Simulation summary

crystal of GaAs with beryllium doping of 10^17.2 per cm³, thermally annealed at 450 °C following 625 °C growth at anion share 0.5 under hydrogen at 10^−1 bar by VASP (PBEsol with hybrid band edges) (remark: in holes, at the solubility limit) => log10 of the doping limit per cm³ 19.60
WS2 containing 10^19 Ta atoms/cm³, grown at 900 °C and anion richness 0 (0 = anion-poor, 1 = anion-rich) by VASP (PBEsol with hybrid band edges) (remark: in holes, at the solubility limit) => log10 of the doping limit per cm³ 19.92
4H-SiC, doped with 10^20.5 cm⁻³ Al and 10^19.8 cm⁻³ Ge, grown at 2200 °C with anion share 0.9 by VASP (PBEsol with hybrid band edges) (remark: in holes, at the solubility limit) => log10 of the doping limit per cm³ 18.02
GaSe containing 10^18 Zn atoms/cm³, grown at 900 °C and anion richness 0.8 (0 = anion-poor, 1 = anion-rich) by HSE06 defect energies in mass action (remark: in holes, at the solubility limit) => log10 of the doping limit per cm³ 16.28
sample of ZnTe grown at 900 °C (anion share 0.2) with 10^17 P and 10^17.5 S dopant atoms per cubic centimeter by our DFT code (r²SCAN) (remark: in holes, at the solubility limit) => log10 of the doping limit per cm³ 20.35
ZnTe–CdTe alloy (35% CdTe) doped with As to 10^17 cm⁻³ and grown at 900 °C at anion share 0 by HSE (33% exact exchange) defect energies in mass action (remark: in holes, at the solubility limit) => log10 of the doping limit per cm³ 19.01
WS2 with 20% MoS2, doped with 10^20.55 cm⁻³ Ta, grown at 1100 °C with anion share 0.7 by HSE06 defect energies with mass action (remark: in holes, at the solubility limit) => log10 of the doping limit per cm³ 20.75
CuScO2, doped with 10^19.4 cm⁻³ Ca, grown at 1100 °C with anion share 0.5 and copper share 1 and 10^−1 bar of hydrogen, annealed at 400 °C by HSE06 defect energies in mass-action equilibrium (remark: hydrogen from H2 or its compound with the anion, whichever gives it the lower chemical potential; in holes, at the solubility limit) => log10 of the doping limit per cm³ 19.06
SnS containing 10^18.85 Na atoms/cm³, grown at 300 °C and anion richness 1 (0 = anion-poor, 1 = anion-rich) by HSE (33% exact exchange) defect energies in mass action (remark: in holes, at the solubility limit) => log10 of the doping limit per cm³ 19.01
GaSb containing 10^19.3 Zn atoms/cm³, grown at 600 °C and anion richness 0.5 (0 = anion-poor, 1 = anion-rich) by our DFT code (r²SCAN) (remark: in holes, at the solubility limit) => log10 of the doping limit per cm³ 20.66
Ge, doped with 10^20.35 cm⁻³ Al, grown at 650 °C with 10^−1 bar of hydrogen, annealed at 300 °C by VASP (PBEsol with hybrid band edges) (remark: in holes, at the solubility limit) => log10 of the doping limit per cm³ 20.16
gallium-doped germanium grown at 900 °C with a dopant concentration of 10^20.12 cm⁻³ by VASP (PBEsol with hybrid band edges) (remark: in holes, at the solubility limit) => log10 of the doping limit per cm³ 20.67
GaAs–GaSb alloy (40% GaSb) doped with Be to 10^18.85 cm⁻³ and grown at 650 °C at anion share 0.5 by VASP (PBEsol with hybrid band edges) (remark: in holes, at the solubility limit) => log10 of the doping limit per cm³ 19.74
MoS2 containing 10^16.8 Nb atoms/cm³, grown at 675 °C and anion richness 0.1 (0 = anion-poor, 1 = anion-rich) by VASP (PBEsol) (remark: in holes, at the solubility limit) => log10 of the doping limit per cm³ 20.03
aluminum-doped 4H-SiC with a doping concentration of 10^20.7 cm⁻³, annealed at 1200 °C after growth at 2200 °C, an anion share of 0.5 and a hydrogen pressure of 10^−1 bar by VASP (PBEsol with hybrid band edges) (remark: hydrogen from H2 or its compound with the anion, whichever gives it the lower chemical potential; in holes, at the solubility limit) => log10 of the doping limit per cm³ 17.60
475 °C-grown Ge_(1−x)Si_x:Ga (x = 50%, Ga concentration 10^17.1 cm⁻³) by VASP (PBEsol) (remark: in holes, at the solubility limit) => log10 of the doping limit per cm³ 20.08